First-principles data

Within PBEsol on r2SCAN geometries, the Be(Mo) defect in Mo [Im3̄m] (remark: not checked against measurements) is found to have an E_sol(Be) vs. bulk Be of 0.56 eV.
Within rev-vdW-DF2 with spin-orbit coupling, a heterobilayer with ZrS₂ on top of polar CuGaP₂Se₆ (√3×√3 on 1×1 cells, rotated by 30°, the polar layer strained to fit, the polar layer's dipole away from ZrS2, which lies on its side without the Cu) (remark: not checked against measurements) is found to have a minus the ionisation energy measured to the vacuum above, at Γ in the supercell's folded Brillouin zone of -5.928 eV, a VBM weight on layer 1 from the bottom of 100 %, a VBM weight on layer 2 from the bottom of 0.00 %, an EC − E_vac,top at M (supercell folded Brillouin zone) of -5.503 eV, a CBM weight on layer 1 from the bottom of 3 % and a CBM weight on layer 2 from the bottom of 97 %.
Within r²SCAN, an unsupported 1.26-nm-thick nanosheet with (101) faces, made of Ru₂Al₃ [I4/mmm] (21 atomic layers, both faces Al-terminated and cut 0.58 Å above the next Al layer, 300 K, current along [010]) (remark: not checked against measurements) is found to have a ballistic conductance normalised to width of 8.37 G₀/nm, a ballistic conductance per unit cross-sectional area of 0.514 ×10¹⁵ S/m², a ballistic conductance per unit area relative to bulk of 1.05 and a CRTA conductivity divided by the bulk value at identical τ of 0.769.
Within r2SCAN on r2SCAN+rVV10 geometries, Fe-substituted 2H-MoSe₂ (P63/mmc, 4.17% of Mo replaced, N_Fe = 6.7×10²⁰ cm⁻³) (bulk layered crystal, periodic array of neutral dopants, at the undoped r2SCAN+rVV10 lattice, site symmetry mm2, no spin-orbit coupling) (remark: not checked against measurements; another form is close in energy, and other methods may prefer it) is found to have a calculated mean energy of the minority-spin Fe d level in the gap (above the valence band edge) of 0.960 eV, a calculated bottom of the minority-spin Fe d level in the gap (above the valence band edge) of 0.63 eV, a calculated top of the minority-spin Fe d level in the gap (above the valence band edge) of 1.10 eV, a filling of the minority-spin Fe d level in the gap of 0.0 % and a share on Fe of the minority-spin Fe d level in the gap of 44 %.
Within ωB97M-V//r2SCAN+rVV10 with a CCSD(T) cluster correction, the etch step (*O)3SiF + HF(g) + HF(g) → (*O)2SiF2 + *OH + HF(g) (HF breaking the Si-O back bond, with a second HF as the proton's relay) on hydroxylated α-cristobalite SiO₂(101) surface with a single-silanol density of 4.9 OH/nm² (1.63 nm² cell) (remark: not checked against measurements) is found to have a pre-reaction coadsorption energy of both molecules, negative when bound of -1.12 eV, a reaction energy from the separated reactants to the separated products of 0.17 eV and a reaction energy with products still adsorbed, relative to the separated reactants of -0.17 eV.
gaseous Ir(CH2CHCHCH2)(CH3O) was studied in ωB97X-D3(BJ), where its net dipole moment equals 1.43 D.
(001)-oriented tetragonal P4mm BaTiO₃ sandwiched between SrO-terminated SrRuO₃(001) (bottom) and Au(001) (top), with the electrodes shorted (17 cation planes thick, ending in TiO2, cubic perovskite SrRuO3 and fcc Au strained to fit the film, abrupt single-domain model, polarized away from the top interface, reached by spontaneous reversal from the opposite polarity, planes counted from the interface that the polarization points away from) was studied in r2SCAN+rVV10 (remark: not checked against measurements), where its out-of-plane polar cation–anion displacement in cation layer 7 equals 0.14 Å, its out-of-plane polar cation–anion displacement in cation layer 8 equals 0.12 Å, its out-of-plane polar cation–anion displacement in cation layer 9 equals 0.14 Å, its out-of-plane polar cation–anion displacement in cation layer 10 equals 0.12 Å, its out-of-plane polar cation–anion displacement in cation layer 11 equals 0.14 Å and its out-of-plane polar cation–anion displacement in cation layer 12 equals 0.12 Å.
The band of the antisymmetric N-H stretch of NH2 bonded to Hf (2 modes per cell) at the reacting site after the step N-Hf(NH2)(NMe2)2* + NH3 → N-Hf(NH2)2(NMe2)* + HNMe2 (earlier: Hf(NMe2)4 binds at N-H and loses NMe2 as HNMe2, then NH3 replaces the grafted group's NMe2 with NH2, releasing HNMe2) on (0001)-oriented β-Si₃N₄ with 6.0 NH₂ and 6.0 NH surface species per nm² (1.5 nm² cell) was studied in PBEsol (remark: not checked against measurements; another conformer than in r2SCAN+rVV10; the product may have lower forms), where its IR intensity per cell with the field normal to the surface equals 1.5 km/mol.